Calculated properties

## free-standing (101) slab of polar orthorhombic (Pca21) HfO2 with 8 cation layers, polar axis c, with 4 H2O taken up on each face per 36 Å² cell
r2SCAN+rVV10 results
remark: not checked against measurements; it may have no barrier to the lower form; some molecules are loosely bound and turn easily; sensitive to the arrangement of H; only metastable
vacuum level at the polarization's positive face minus that at its negative face: -2.25 eV
change in ionisation energy from the bare film (from the bulk band edge, mean of both faces): -0.18 eV

## a free-standing (111) film of 2 cation layers cut from polar orthorhombic (Pca21) ZrO2, polar axis c, with 1 × (OH⁻ added on the positive face and H⁺ added on the negative face) per 46 Å² cell
r2SCAN on r2SCAN+rVV10 geometries results
remark: not checked against measurements; sensitive to the arrangement of H
vacuum level at the polarization's positive face minus that at its negative face: 0.32 eV